Formula  Space group  Method  Result
GdAuIn  P-62m  r2SCAN  sizes of spin moments (with spin-orbit coupling, Gd) 7.09 μB
monoclinic IrKF5  C2/c  r2SCAN  sizes of spin moments (with spin-orbit coupling, Ir) 0.37 μB
orthorhombic IrCdLi2F8  Cmmm  r2SCAN  sizes of spin moments (with spin-orbit coupling, Ir) 0.18 μB; net spin moment (with spin-orbit coupling) 0.37 μB per formula unit
Ra3MnPaS6  R-3c  r²SCAN+rVV10  sizes of spin moments (with spin-orbit coupling, Pa) 0.85 μB